Crystal  Case  Method  Remark  ⁷¹Ga quadrupole coupling constant (C_Q) [MHz]  ηQ
glassy InGaZnO4  Ga atom (bonded to 5 O; 3.56 Å from the defect) at an O vacancy (charge +2; the missing O was bonded to 1 In, 1 Ga and 2 Zn; nearest metals Ga at 2.0 Å, Zn at 2.1 Å, Zn at 2.2 Å, In at 2.4 Å and Ga at 3.5 Å)  DFT-r2SCAN  such values missed their lab check; a learned potential made the glass  -17.3  0.81